Within r2SCAN+rVV10, BeSeO4 [C2221] is found to have a density of 3.53 g/cm³, an energy above competing phases of 6 meV/atom and a cohesive energy of 4.46 eV/atom.
BeSiS₃ [C222₁, no. 20] was studied in r2SCAN, where its density equals 2.43 g/cm³, its energy above competing phases equals 54 meV/atom and its cohesive energy equals 4.36 eV/atom.
In the lab, Mo2N (fcc, Fm-3m) shows a density of 9.46 g/cm³. Mo₂N [R-3m, no. 166] was studied in rev-vdW-DF2, where its density equals 9.53 g/cm³, its energy above competing phases equals 53 meV/atom and its states at Fermi level equals 0.57 per eV per atom.
Mn₃Al₂Si₄ [C2, no. 5] was studied in r2SCAN, where its density equals 5.12 g/cm³, its energy above competing phases equals 74 meV/atom, its cohesive energy equals 4.17 eV/atom and its states at Fermi level equals 0.13 per eV per atom.
KBaBi₂O₆ [Fm-3m, no. 225] was studied in r2SCAN+rVV10, where its density equals 7.44 g/cm³, its energy above competing phases equals -9 meV/atom, its cohesive energy equals 4.26 eV/atom and its states at Fermi level equals 0.07 per eV per atom.
LiO3 [Imm2] was studied in r2SCAN, where its density equals 2.33 g/cm³, its energy above competing phases equals 123 meV/atom and its cohesive energy equals 3.16 eV/atom.
HfIrSn [P-62m, no. 189] was studied in r2SCAN, where its density equals 14.28 g/cm³, its energy above competing phases equals 43 meV/atom, its cohesive energy equals 6.33 eV/atom and its states at Fermi level equals 0.17 per eV per atom.
Within r2SCAN+rVV10, PbPtSe3 [Cmcm] is found to have a density of 9.21 g/cm³, an energy above competing phases of 129 meV/atom, a cohesive energy of 3.87 eV/atom and a states at Fermi level of 0.31 per eV per atom.
Within r2SCAN, LuYCo₄ [P-3m1, no. 164] is found to have a density of 9.09 g/cm³, an energy above competing phases of 30 meV/atom, a cohesive energy of 4.70 eV/atom and a states at Fermi level of 0.73 per eV per atom.
TiRu₃O₈ [P2₁/c, no. 14] was studied in r2SCAN, where its density equals 6.28 g/cm³, its energy above competing phases equals 35 meV/atom and its cohesive energy equals 5.55 eV/atom.
Ti₃BN [Cmcm, no. 63] was studied in r2SCAN, where its density equals 4.84 g/cm³, its energy above competing phases equals 60 meV/atom, its cohesive energy equals 6.18 eV/atom and its states at Fermi level equals 0.64 per eV per atom.
Within r2SCAN, MgRuPdSb [P4/nmm, no. 129] is found to have a density of 9.08 g/cm³, a cohesive energy of 4.04 eV/atom and a states at Fermi level of 0.414 per eV per atom.
Within r2SCAN, Pt₂P₂S₃ [C2/c, no. 15] is found to have a density of 6.48 g/cm³, an energy above competing phases of 38 meV/atom and a cohesive energy of 4.37 eV/atom.
Within MS2, KY2BiAl2Ti2O12 [P1] is found to have a density of 5.81 g/cm³.
Within r2SCAN+U, LiNiCr(PO₄)₂ [Pmma, no. 51] is found to have a density of 3.91 g/cm³ and an energy above competing phases of 26 meV/atom.
TcOsGa2AlGe [C2] was studied in r2SCAN, where its density equals 10.32 g/cm³, its energy above competing phases equals 54 meV/atom and its cohesive energy equals 4.90 eV/atom.
Dy₆ReO₁₂ [P2₁/c, no. 14] was studied in PBEsol, where its density equals 8.84 g/cm³ and its energy above competing phases equals 29 meV/atom.
Within rev-vdW-DF2, Pt₂B [R-3m, no. 166] is found to have a density of 16.87 g/cm³, an energy above competing phases of 34 meV/atom and a states at Fermi level of 0.27 per eV per atom.
Experiment gives SrSi2 (phase not stated) a density of 3.35 g/cm³ (cubic). SrSi₂ [P6/mmm, no. 191] was studied in r2SCAN, where its density equals 3.50 g/cm³, its cohesive energy equals 4.07 eV/atom and its states at Fermi level equals 0.578 per eV per atom.
RbCu₃Sc₂Te₅ [Cmcm, no. 63] was studied in r2SCAN, where its density equals 5.83 g/cm³, its energy above competing phases equals 31 meV/atom and its cohesive energy equals 3.77 eV/atom.
Y₂H₃Te [P-3m1, no. 164] was studied in r2SCAN, where its density equals 5.55 g/cm³, its energy above competing phases equals 198 meV/atom, its cohesive energy equals 3.79 eV/atom and its states at Fermi level equals 0.60 per eV per atom.
Re₇Ir [P6₃/mmc, no. 194] was studied in r2SCAN, where its density equals 21.28 g/cm³, its cohesive energy equals 7.58 eV/atom and its states at Fermi level equals 0.63 per eV per atom.
Within r2SCAN+rVV10, GaSn₂Bi [I-42d, no. 122] is found to have a density of 6.42 g/cm³, an energy above competing phases of 52 meV/atom, a cohesive energy of 3.05 eV/atom and a states at Fermi level of 0.08 per eV per atom.
Measurements on SiP (Cmc21) find a density of 2.4 g/cm³ (powder). SiP [P6₃/mmc, no. 194] was studied in r2SCAN+rVV10, where its density equals 2.39 g/cm³, its energy above competing phases equals -39 meV/atom and its cohesive energy equals 4.35 eV/atom.